## polar orthorhombic Hf0.75Zr0.25O2 (space group 29) with cation-site Ca at 3.12% and compensating O vacancies on 1.56% of the O sublattice, no applied stress, one quasirandom Hf23Zr8CaO63 supercell, single-domain homogeneous reversal by way of the T phase (P4_2/nmc)
HSE06 on r2SCAN+rVV10 geometries results
remark: not checked against measurements
switching barrier: 53.5 meV per formula unit

## regular Al–O bond, near-interface, Al2O3 on Si(001), 1.8 Å into the amorphous Al2O3 from interface 1, the upper (001) face of Si against Al2O3, total charge 0, reaction: Al-O + H2 → Al-H + H-O
HISS results
remark: one path at one site in one model; not checked against measurements
energy of the initial state relative to the neutral site alone and H2 in the gas: 0.16 eV
energy of the transition state relative to the neutral site alone and H2 in the gas: 1.53 eV
energy of the final state relative to the neutral site alone and H2 in the gas: 0.97 eV

## bond scission in Al(CH3)3* to give Al(CH3)2* and CH3* on Al-terminated RuAl(100) with a pre-existing Ru adlayer of 22.3 atoms per nm², simulation cell of 1.07 nm² in the surface plane
r2SCAN+rVV10//rev-vdW-DF2 results
remark: this method puts whole depositions too far uphill; the program warned about an electronic state; an adsorbed state may be short-lived; it may split as it lands; the surface itself rearranges; the layer rearranges into a lower form than its reference; the layer has a lower arrangement that the search missed; the layer is metastable
reaction energy (each species adsorbed separately): -0.39 eV

## reaction Al(hfac)(CH3)2* → Al(hfac)(CH3)* + CH3* on Al/Cu-terminated η2-CuAl(001) (axes b < c < a), hfac: hexafluoroacetylacetonate
rev-vdW-DF2 results
remark: this method puts whole depositions too far uphill
reaction energy (each species adsorbed separately): -0.59 eV

## (10-10) facet of LaCl3, reaction La* + 3 Cl* + 2 THF(g) → La vacancy + LaCl3(THF)2(g) at a top La atom (originally bonded to 8 Cl), lateral cell area of 1.96 nm²
RPBE//r2SCAN+rVV10 results
remark: not checked against measurements
overall reaction energy per atom removed: 0.80 eV

## unsupported (10-10) film of hexagonal (P-3m1) La2O3, 5 cation layers thick, indices based on a 3.9 × 3.9 × 6.1 Å unit cell, bare surfaces
r2SCAN+rVV10 results
remark: not checked against measurements; the k-mesh can miss a band edge
ionisation energy (face with the higher vacuum level): 4.96 eV
ionisation energy (face with the lower vacuum level): 4.93 eV
electron affinity (face with the higher vacuum level): 1.67 eV
electron affinity (face with the lower vacuum level): 1.64 eV
calculated band gap (counting any surface states): 3.29 eV

## layered hexagonal (held flat) GaN with P on 4.17% of the anion sites, stress-free, Ga48P2N46 cell
r2SCAN+rVV10 results
volume per cation site: 23.00 Å³
c/a ratio: 1.452

## cubic GaSb, Ti_Ga, net spin moment: 1 μB for charge 0, 2 μB for charge -1
DD-r2SCAN results
remark: such values missed their lab check
emission width at 0 K (electron capture at charge 0): 0.07 eV
emission width at 0 K (hole capture at charge -1): 0.07 eV